PBE0 predicts that a zirconium–fluorine defect pair (Zr<sub>Si</sub>–F<sub>i</sub>) in alpha-quartz silicon dioxide (remark: Zr_Si–F_i(+1) can rearrange into a lower defect; Zr_Si–F_i can rearrange into a lower defect; the host may rearrange around Zr_Si–F_i(+1)) has a transition level above valence band (+1/0) of 1.28 eV.
DFT (r2SCAN) predicts that the (011) face of ε-copper(I) antimonide (Cu-terminated, with Cu and Cu beneath) has an outer atoms move out from slab middle (Cu) of -0.67 Å.
r2SCAN with HSE06 band edges gives O on P's site in Mg2Si2AsP3 (C2) (site 2b at 0 0.72 0.5) a unpaired electrons (charge +1) of 0.00, a unpaired electrons (charge 0) of 1 and a unpaired electrons (charge -1) of 0.00.
DFT (r2SCAN) predicts that a dilute solid solution of tellurium in Ruddlesden-Popper distrontium iridium tetroxide (remark: it replaces Ir) has a heat of solution at saturation of 1.81 eV and a change of volume of 6.5 Å³ per solute atom.
DFT (r2SCAN) gives a vacancy of Ca next to interstitial F in CaF2 (Fm-3m) (remark: the host may rearrange around v_Ca–F_i(+1); the host may rearrange around v_Ca(+1); a lower state of v_Ca(+1) may be missing) a binding energy (positive if they attract) (v_Ca(+1) + F_i(0) → v_Ca–F_i(+1)) of 0.93 eV.
r2SCAN+rVV10 predicts that the (001) face of bismuth disulfide (P2<sub>1</sub>) (Bi-terminated, with S beneath, from the bulk band edges) has an electron affinity of 3.96 eV.
hybrid DFT (HSE06) predicts that a zirconium substitutional on scandium in Sm<sub>2</sub>CoScO<sub>6</sub> (P2<sub>1</sub>/c) (remark: further charges may be stable; 4f levels left out) has a transition level above valence band (+1/0) of 3.33 eV and a transition level below conduction band (+1/0) of 0.97 eV.
DFT (r2SCAN) predicts that the (100) face of Cu<sub>2</sub>SiS<sub>3</sub> (Cmc2<sub>1</sub>) (CuS-terminated, with SiS beneath) has a tensile surface stress averaged over directions of -0.2 N/m.
DFT (r2SCAN) predicts that Hf and Ti on each other's sites in HfTi3O8 (P-1) (charge: 0) has an energy to exchange two nearby atoms of -0.15 eV.
DFT (r2SCAN) predicts that a random alloy of Ba0.7Sr1.3CuO3 (Immm) has a mean nearest neighbour distances (Ba–O) of 2.71 Å and a mean nearest neighbour distances (Sr–O) of 2.62 Å.
r2SCAN+rVV10 with HSE06 band edges gives a nitrogen substitutional on arsenic in BaGa<sub>2</sub>As<sub>2</sub> (P2<sub>1</sub>/c) (reduced coordinates (0.29, 0.11, 0.97), position 4e) (remark: further charges may be stable) a transition level above valence band (0/-2) of 1.41 eV and a transition level below conduction band (0/-2) of 0.32 eV.
r2SCAN with HSE06 band edges gives Ni on Ca's site in CaSiN2 (Pbca) (site 8c at 0.24 0.51 0.57) (remark: further charges may be stable) a unpaired electrons (charge 0) of 2, a unpaired electrons (charge -1) of 1, a unpaired electrons (charge -2) of 0.00 and a unpaired electrons (charge -4) of 0.00.
hybrid DFT (HSE06) gives the (010) face of magnesium silicon diphosphide (Pna2<sub>1</sub>) (P-terminated, with MgSi beneath, from the bulk band edges) an ionization potential of 5.82 eV.
r2SCAN+rVV10 predicts that the (111) face of C<sub>4</sub>H<sub>14</sub>MnN<sub>8</sub>O<sub>6</sub> (P-1) (terminated by H (out of CH<sub>3</sub>N), with O, half a plane of H, half a plane of H, half a plane of H, O, N, CH<sub>2</sub>N (out of CH<sub>3</sub>N) and CH beneath) has a moment within spheres of topmost atoms (Mn) of 4.17 μB.
hybrid DFT (HSE06) predicts that the (001) face of CaCoN (P4<sub>2</sub>/mmc) (terminated by half a plane of Ca, with CoN beneath, from the bulk band edges) (remark: The ionisation energy lies outside the usual range, so it may be wrong) has an electron affinity of 0.28 eV.
DFT (r2SCAN) predicts that the (001) surface of CaSi3 (I4/mmm) (ending in half a plane of Ca over Ca) has a work function of 2.32 eV.